DFT results

ZrPtPb in F-43m
functional: PBE
enthalpy of formation: -0.7 eV per atom

BaMg$_{2}$P$_{2}$ in Pnma
functional: r2SCAN
enthalpy of formation: -1.1 eV per atom